Within r2SCAN+rVV10, SnGe4 in Imma (+1.2% biaxial strain in the (100) plane) is found to have a calculated bandgap energy of 0.00 eV.
Within DD-r2SCANH, tetragonal NaLiSeO4 in I-4 is found to have a calculated bandgap energy of 9.10 eV.
Within HISS, YMn2Ga2C in P4/mmm (-2% uniaxial strain along [100]) is found to have a calculated bandgap energy of 0.00 eV.
trigonal InGeCrF6 in P3 (+1.5% [11-20] uniaxial strain) was studied in TASK, where its calculated bandgap energy equals 2.15 eV.
Within HSE06, In2GaAlSb4 in I-42m is found to have a calculated bandgap energy of 0.74 eV.
Within HSE12s, trigonal ordered W0.5Mo0.5S1.5Te0.5 in P3m1 is found to have a calculated bandgap energy of 0.34 eV.
Within HSE06, orthorhombic BaMgSeS in Pmm2 is found to have a calculated bandgap energy of 3.03 eV.
KTiF5 in Immm (on the lattice of KZrF5) was studied in BLYP+U, where its calculated bandgap energy equals 4.27 eV.
Within evGW0@r2SCAN, tetragonal CsCaAs in P4/nmm is found to have a calculated bandgap energy of 2.63 eV.
hexagonal YMgB4 in P6/mmm (SL with (m, n) = (2, 2)) was studied in HISS, where its calculated bandgap energy equals 0.00 eV.
monoclinic germylrubidium in P2_1/m was studied in GW (G0W0 from r2SCAN), where its calculated bandgap energy equals 4.44 eV.
Within HSE06, tetragonal NbRh2Al3 in P4/mmm (biaxially strained by -2% in the (001) plane) is found to have a calculated bandgap energy of 0.00 eV.
monoclinic TeOBr2I2 in C2/m was studied in HSE06, where its calculated bandgap energy equals 0.00 eV.
orthorhombic EuCa2Zn2 in Cmmm was studied in HSE06, where its calculated bandgap energy equals 0.00 eV.
KRbLi2ZrTe4 in P2 was studied in WC, where its calculated bandgap energy equals 1.44 eV.
Within HSE06, cubic Ca2AuBi in Fm-3m (biaxially strained by -0.75% in the (001) plane) is found to have a calculated bandgap energy of 0.00 eV.